Simulation summary

With DFT (LDA), we obtain for Sb substituting for S in 1T-VS2 (P-3m1) (1 in 18) a density of states within about 0.4 eV of the Fermi level of 0.653 states/eV per atom, a spin polarisation near the Fermi level of 1.36 % and a largest spin moment on one atom of 0.931 μB. Calculations on Zn_{Ga} (5-fold site) in Sr₂Pd₄AuGa₃ (P-4m2) (16.7% Zn) with optB88-vdW yield a density of states within about 0.4 eV of the Fermi level of 0.449 states/eV per atom. With r²SCAN+SOC, we obtain for NbMo₅Ir₂ (P-4m2) a density of states within about 0.4 eV of the Fermi level of 1.008 states/eV per atom. Calculations on Pd_{Ni} (site 1 of 2) in Ni₃Al₂ (Fdd2) (1 in 18) with hybrid DFT (HSE06) yield a density of states within about 0.4 eV of the Fermi level of 0.357 states/eV per atom. Calculations on Br_{O} in Mg₂VO₄ (Fd-3m) (1 in 16) with hybrid DFT (HSE06) yield a density of states within about 0.4 eV of the Fermi level of 0.000 states/eV per atom, a net spin moment of the cell of 5 μB and a largest spin moment on one atom of 1.534 μB. Calculations on neutral Nᵢ in Ir₂NiCu₂Al₃ (Cmm2) (32-atom cell) with HSEsol yield a density of states within about 0.4 eV of the Fermi level of 0.323 states/eV per atom. With DFT-PBEsol, we obtain for InBi (Cmce) a density of states within about 0.4 eV of the Fermi level of 0.577 states/eV per atom. With rVV10, we obtain for corundum-type Ti2O3 (R-3c) a density of states within about 0.4 eV of the Fermi level of 0.608 states/eV per atom. With hybrid DFT (HSE06), we obtain for Mo_{Sc} in Sc₂SbTe (R-3m) (1 in 14) a density of states within about 0.4 eV of the Fermi level of 0.359 states/eV per atom. Calculations on Ca₂Ir₄ZnGa₃ (P-4m2) with DFT-PBEsol yield a density of states within about 0.4 eV of the Fermi level of 0.388 states/eV per atom. Calculations on neutral Vac_{S} (next to 3 Cr and 1 Ga) in Cr₄NiGaS₈ (I-4m2) (28-atom cell) with r²SCAN+rVV10 (remark: doubtful: the cells may be in different spin or electronic states, so their differences needn't come from the stated change) yield a density of states within about 0.4 eV of the Fermi level of 0.181 states/eV per atom and a spin polarisation near the Fermi level of -41.24 %. Calculations on Cu₃Au₅In (Imm2) with hybrid DFT (HSE06) yield a density of states within about 0.4 eV of the Fermi level of 0.256 states/eV per atom and an energy of mixing from Cu8In and Au8In in the I4/mmm structure of -42.60 meV/atom. Calculations on Ni₄Au₃In₃ (P2/m) with DFT (r2SCAN) yield a density of states within about 0.4 eV of the Fermi level of 0.596 states/eV per atom. Calculations on PdV2S2Se4 (C2/m) with vdW-DF-cx yield a density of states within about 0.4 eV of the Fermi level of 0.324 states/eV per atom. With SG4, we obtain for Ti₅Ru₄Al (P4/mmm) a density of states within about 0.4 eV of the Fermi level of 0.605 states/eV per atom. Calculations on CaNi₄Sn₆ (I-42m) with hybrid DFT (HSE06) yield a density of states within about 0.4 eV of the Fermi level of 0.388 states/eV per atom.